| crystal | system | theory | remark | result |
|---|---|---|---|---|
| amorphous Al2O3 film surface with an areal OH density of 7.2/nm² | reaction O-H* + MoCl5 → O-MoCl4* + HCl at a full inhibitor layer of octylphosphonic acid (bound by OctPO3H2 → OctPO3H2*; 4.5 per nm²), less one molecule per cell,, at a gas pressure of 10 Pa, in a 1.11 nm² simulation cell | transition-state theory on optB88-vdW//r2SCAN+rVV10 | not checked against measurements; from a constrained structure, not a true saddle; one patch of a glass that a learned potential made; the reference layer relaxed to a lower form; the slab has a lower form; the true top may be higher; with estimated vibrations | lg(k/s⁻¹) for the reaction starting from the adsorbed state, 400 °C 0.4 |
| clean (111) facet of Cu | reaction [C4H11O3Si]H* + Hf(NMe2)4 → [C4H11O3Si]Hf(NMe2)3* + HNMe2 (Hf(NMe2)4 = tetrakis(dimethylamido)hafnium) at a full inhibitor layer of butyltrihydroxysilane (bound by Si(nBu)(OH)3 → SiC4H11O3* + ½ H2; 5.4 per nm²), at a gas pressure of 10 Pa, in a 1.48 nm² simulation cell | transition-state theory on optB88-vdW//r2SCAN+rVV10 | not checked against measurements; from a constrained structure, not a true saddle; the final products' energy is unknown; the reference layer relaxed to a lower form; with estimated vibrations | log10 of the net rate per site in s⁻¹ at 150 °C, ignoring competing reactions -52.5; log10 of the net rate per site in s⁻¹ at 250 °C, ignoring competing reactions -43.5; log10 of the net rate per site in s⁻¹ at 350 °C, ignoring competing reactions -37.4 |
| clean CoSi2(111) terminated by a Si-Co-Si trilayer | tricarbonyl(trimethylenemethane)ruthenium adsorbed, simulation cell cross-section 1.10 nm² | transition-state theory on rev-vdW-DF2//r2SCAN+rVV10 | not checked against measurements; a lower, reacted state exists; includes a rearrangement of the surface; the adsorbed molecule has a nearly broken bond | Arrhenius parameter Ea of molecular desorption at 250 °C 2.44 eV; log10 of the molecular desorption rate constant in s⁻¹ at 150 °C -8.8; log10 of the molecular desorption rate constant in s⁻¹ at 250 °C -3.2; log10 of the molecular desorption rate constant in s⁻¹ at 350 °C 0.6; log10 of the molecular desorption rate constant in s⁻¹ at 450 °C 3.3 |
| amorphous SiO2 with 4.1 × 10¹⁴ F atoms/cm² | methoxo(methyl)bis(methylcyclopentadienyl)hafnium adsorbed, simulation cell cross-section 1.45 nm² | HSE06-D3(BJ)//r2SCAN+rVV10 | not checked against measurements; one patch of a glass that a learned potential made; the adsorbed molecule has a nearly broken bond; the slab has a lower form | molecular adsorption energy (negative if bound) -0.95 eV |